{"formula": "amorphous indium-zinc oxide (2:1 In:Zn)", "case": "O atom (neighbours Zn at 1.96 Å (which has 4 O), In at 2.18 Å (5 O), In at 2.19 Å (6 O), In at 2.20 Å (5 O); 2.42 Å from the defect) at an O vacancy (charge +2; the missing O was bonded to 2 In and 2 Zn; nearest metals Zn at 2.1 Å, In at 2.4 Å, Zn at 2.5 Å, In at 2.7 Å and In at 3.2 Å)", "xc": "r²SCAN", "remark": "such values missed their lab check; a learned potential made the glass", "quadrupole coupling C_Q of ¹⁷O [MHz]": 1.97, "field-gradient asymmetry η": 0.82}
{"formula": "amorphous indium-gallium oxide (3:1 In:Ga)", "case": "O atom (bonded to 2 Ga at 1.81 to 1.85 Å), defect-free, quenched sample 6", "xc": "HSE06 on r2SCAN geometries", "remark": "such values missed their lab check; a learned potential made the glass", "quadrupole coupling C_Q of ¹⁷O [MHz]": -4.25}
{"formula": "amorphous indium-zinc oxide (1:5 In:Zn)", "case": "O atom (bonded to 1 In and 3 Zn; 2.91 Å from the defect) at an O vacancy holding one H (charge -1; as H on metal; the missing O was bonded to 1 In and 3 Zn; nearest metals Zn at 1.6 Å, Zn at 1.9 Å, In at 2.1 Å, Zn at 2.5 Å and Zn at 3.1 Å)", "xc": "r²SCAN", "remark": "such values missed their lab check; a learned potential made the glass; it may ionize in a larger cell; metals trap two of the electrons, and in HSE06 such forms are almost never as stable as charge +1", "quadrupole coupling C_Q of ¹⁷O [MHz]": 2.69, "field-gradient asymmetry η": 0.48}
{"formula": "amorphous multicomponent oxide with In, Ga and Zn cations in a mole ratio of 4:1:1", "case": "O atom (bonded to 4 In; 2.88 Å from the defect) at an O vacancy holding two H (charge +2; as one H on metal and a hydroxyl; the missing O was bonded to 3 In; nearest metals In at 2.1 Å, In at 2.1 Å, In at 2.2 Å, In at 3.0 Å and In at 3.5 Å)", "xc": "r²SCAN", "remark": "such values missed their lab check; a learned potential made the glass; the structure isn't a minimum in HSE06", "quadrupole coupling C_Q of ¹⁷O [MHz]": 2.01, "field-gradient asymmetry η": 0.76}